Compound & Space group & System & Functional & Remark & Result & experimental value \\
\hline
Mo-Sn compound MoSn$_2$ & P6$_2$22 & - & DFT-LDA & - & heat of formation 0.1 eV per atom & - \\
CaGa2C2 & P2/m & (110) surface, 5.1 Å film & GGA-PBEsol & doubtful: it includes the strain energy of another functional's geometry & specific surface energy 0.4 J m⁻² & - \\
PbCdTe2 & R-3m & - & GGA-PBEsol & without LO-TO splitting & maximum zone-center phonon frequency (no LO-TO splitting) 113 1/cm & - \\
β-trisilicon tetranitride & P6$_3$/m & (0001) slab, 7.3 Å thick & WC & - & calculated band gap 1.7 eV & bulk Si3N4 (amorphous): band gap 5.0 eV (stoichiometric) \\